Computed values

product complex of the gas-phase abstraction Si(CH3)3(N(CH3)2) + O → Si(CH3)3(N(CH2)(CH3)) + OH, triplet by PBE0-D3(BJ)//ωB97X-D3(BJ) (remark: not checked against measurements) -> enthalpy at 298 K relative to the separated reactants -86.7 kJ/mol
amorphous gallium-zinc oxide (5:1 Ga:Zn), Ga atom (neighbours O at 1.87, 1.89 and 1.92 Å; H at 1.81 Å; nearest metal Ga at 2.62 Å; 1.58 Å from the defect) at an O vacancy holding one H (charge 0; as H on metal; the missing O was bonded to 2 Ga and 1 Zn; nearest metals Ga at 1.6 Å, Ga at 1.9 Å, Zn at 2.3 Å, Ga at 3.0 Å and Ga at 3.3 Å) by DFT-r2SCAN (remark: a learned potential made the glass; this form is never the stable one in HSE06) -> net s spin on the atom (in its PAW sphere) 0.028 electrons, net p spin on the atom (in its PAW sphere) 0.035 electrons, net d spin on the atom (in its PAW sphere) 0.020 electrons
monoclinic HfO2 (P21/c), Sr on Hf's site next to Zr on Hf's site, charge -1, spin 1/2, about C1 symmetry, nucleus: O with 2 Hf at 2.03 to 2.10 Å, 1 O at 2.09 Å and 1 Sr at 2.37 Å, with the most spin by DD-PBE0 on HSE06 geometries -> isotropic ¹⁷O hyperfine coupling a -50.3 MHz, axial ¹⁷O hyperfine coupling b (A∥ = a + 2b) -90.9 MHz, quadrupole coupling eQVzz/h of ¹⁷O -9.17 MHz, net spin on the atom (in its Voronoi cell) 0.558 electrons
hydroxylated (-111) surface of monoclinic ZrO2 with 4.5 bridging OH groups per nm², C atom (bonded to 3 H and Hf) of intact adsorbed Hf(MeCp)2Me(OMe), coverage 0.75 per nm² by PBEsol ΔSCF on r²SCAN+rVV10 geometries (remark: its lab check passed, but had no case like this) -> core-level C 1s binding energy (from the vacuum level of the adsorbate-free surface, calibrated to one measured line) 287.74 eV
elementary step Si2H6* → 2 SiH3* on a Mo3Si(110) slab with Si termination and 3.0 CO/nm² precoverage, 1.35 nm² cell by harmonic transition-state theory on optB88-vdW//rev-vdW-DF2 (remark: the same calculation in rev-vdW-DF2 missed its lab check on clean surfaces' barriers) -> log10 of the backward rate constant in s⁻¹ (300 °C, per site at unit coverages) 6.6, log10 of the reaction probability per collision from the gas (300 °C, if the layer doesn't block it) 0.0
a shorted capacitor of polar (Pca21) Hf0.5Zr0.5O2 (001) between Ti-ended TiN(111) electrodes, 8 cation planes thick, ordered alloy, rock-salt TiN strained to fit the film, abrupt single-domain model, polarization counted from cubic fluorite, with La in place of all the outermost cations and 1/2 O removed for each outermost cation at its top interface by LDA on r²SCAN+rVV10 geometries (remark: not checked against measurements) -> energy difference between the polarities (polarized up minus down) -0.22 J/m²
H2* dissociation to 2 H* on CO/Ir(111) at a coverage of 7.8 CO/nm², 1.03 nm² cell by optB88-vdW//rev-vdW-DF2 (remark: the same calculation in rev-vdW-DF2 missed its lab check on clean surfaces' barriers; DFT didn't follow the whole path; the clean surface's value is doubtful) -> energy of the transition state less that on the clean surface, both relative to the gas 0.12 eV
low-cristobalite SiO2(101) with 4.9 single silanol groups per square nanometre, reaction O-Fe(C5H5)* + O3 → O-Fe(C5H5O3)* (oxidant's insertion; following O-H* + FeCp2 → O-Fe(C5H5)* + CpH; the grafted Fe is bonded to one O and one OH of the surface), 1.63 nm² cell by r²SCAN+rVV10 (remark: not checked against measurements; a barrierless path may exist; one determinant describes ozone poorly) -> activation barrier (from an intermediate) 0.29 eV, transition-state energy (relative to the separated reactants) -0.65 eV, reverse barrier 0.73 eV
bare W(110) surface, band of the C-C stretch of CH3 bonded to C (mixed with the C-C stretch of C bonded to three C and Ru; the lower in wavenumber of 2 such; one mode per cell) at the reacting site after the step Ru(dmbd)(CO)3 → Ru(dmbd)(CO)2* + CO* (dmbd = 2,3-dimethylbutadiene), 1.1 nm² cell by rev-vdW-DF2 (remark: not checked against measurements; the product may have lower forms) -> infrared intensity (per cell, field normal to the surface) 1.2 km/mol
orthorhombic Sb2Se3 (Pnma, no. 62), interstitial molybdenum atom (Mo_i), with the pure elements as reservoirs by DFT-HSE06 (remark: a lower state may be missing; an unsure finite-size correction; a hybrid suits this metal reservoir poorly; not checked against measurements) -> formation energy with Fermi level at valence band top (charge +6) -2.02 eV
Ti(C6H6)2 surface species on the silicon termination of C54-TiSi2(111) with N(CH3)2 preadsorbed at an areal density of 3.9 nm⁻², 1.82 nm² cell by rev-vdW-DF2 -> net Bader charge on the adsorbate -0.01 e, work function change on adsorption 0.00 eV, highest harmonic wavenumber of the adsorbate 3127 cm-1
supported Nb_2 cluster on bare RuO2(110), lowest form found, including any reaction with the surface by DFT-PBEsol (remark: the same calculation in r2SCAN+rVV10 missed its lab check; it reacts with the surface, and a lower structure may well be missing; the slab's magnetism may be an artefact) -> binding energy per atom against isolated adatoms (positive if bound) -0.12 eV, energy per atom relative to the bulk metal -2.64 eV
gaseous CoCp(PF3)⁺, quartet, cation of: (cyclopentadienyl)(trifluorophosphine)cobalt by B2GP-PLYP-D3(BJ)//ωB97X-D3(BJ) (remark: the doublet is spin-contaminated, so the true gap may differ much; a ground state's spin is unsure) -> electronic energy of the doublet relative to the quartet 0.10 eV
aqueous cleavage of the Ge-Ge bond of Ge(OGeH3)(GeH3)2-GeH3 (a cluster model of germanium under its native oxide) by water, 3 further explicit waters, in pure water, associative path by ωB97M-V/SMD//B3LYP-D4 (remark: this method missed its lab check; the change with temperature is unreliable; ωB97M-V's barriers for Ge and SiGe are far above those from measured etch rates) -> Gibbs energy barrier at 80 °C (largest rise from the reactants or any minimum reached first) 152.5 kJ/mol, log10 of the Eyring rate per bond in s⁻¹ (80 °C, in pure water) -9.7, Gibbs energy barrier at 160 °C (largest rise from the reactants or any minimum reached first) 167.4 kJ/mol, log10 of the Eyring rate per bond in s⁻¹ (160 °C, in pure water) -7.2
TiN (Fm-3m, no. 225), W randomly substituted for Ti, 12.0 per 100 lattice sites, or 24% of the Ti sites by LDA on PBEsol geometries -> density of states at the Fermi level 0.39 states/(eV atom)
single oxygen vacancy near the interface between (100)-oriented orthorhombic Hf0.5Zr0.5O2 and the amorphous SiO2 beneath it, 1.8 Å into the amorphous SiO2 from interface 1, total charge 0, reaction: Si-Si + HF → Si-F + H-Si by HISS (remark: one path at one site in one model; an end point may not be fully relaxed; may include a change elsewhere in the stack; the path dips below its end; the products have a lower arrangement; not checked against measurements) -> energy of the final state relative to the neutral site alone and HF in the gas -0.55 eV